Calculations on H3PO4-mediated Si–N bond cleavage in the Si(OH)2F-NHSiH3 cluster model of SiN_x in water (associative pathway, 3 additional explicit waters, etchant concentration 1 mol/L) with ωB97M-V/C-PCM//B3LYP-D4 (remark: this method missed its lab check; ωB97M-V's Si-N barriers are far below those from measured etch rates) yield a largest free energy barrier at 25 °C measured from the reactants or any preceding minimum of 34.2 kJ/mol and a log10(k_Eyring/s⁻¹) per bond at 25 °C with 1 mol/L etchant of 6.8. Calculations on aqueous-phase scission of the silicon–oxygen bond in Si(OH)3-OSi(OH)3 (a molecular model for SiO2) by the OH⁻ ion (associative pathway, 2 additional explicit waters, etchant concentration 1 mol/L) with ωB97M-V/C-PCM//B3LYP-D4 (remark: this method missed its lab check) yield a largest free energy barrier at 25 °C measured from the reactants or any preceding minimum of 44.8 kJ/mol and a log10(k_Eyring/s⁻¹) per bond at 25 °C with 1 mol/L etchant of 4.9. With PBE0-D3(BJ)/SMD//B3LYP-D4, we obtain for Si–N bond cleavage in the silicon oxynitride cluster model Si(OSiH3)2(NH2)-NHSiH3 by F⁻ in aqueous solution (associative pathway, 3 additional explicit waters, etchant concentration 1 mol/L) (remark: this method missed its lab check; ωB97M-V's Si-N barriers are far below those from measured etch rates) a largest free energy barrier at 25 °C measured from the reactants or any preceding minimum of 88.0 kJ/mol and a log10(k_Eyring/s⁻¹) per bond at 25 °C with 1 mol/L etchant of -2.6. Calculations on the wet-etch step in which aqueous HF cleaves the Si-Si bond of the SiH2(OH)-Si(SiH3)(GeH3)2 cluster representing SiGe (associative pathway, 3 additional explicit waters, etchant concentration 1 mol/L) with LC-ωPBE-D3(BJ)/SMD//B3LYP-D4 (remark: this method missed its lab check) yield a largest free energy barrier at 25 °C measured from the reactants or any preceding minimum of 85.8 kJ/mol and a log10(k_Eyring/s⁻¹) per bond at 25 °C with 1 mol/L etchant of -2.2.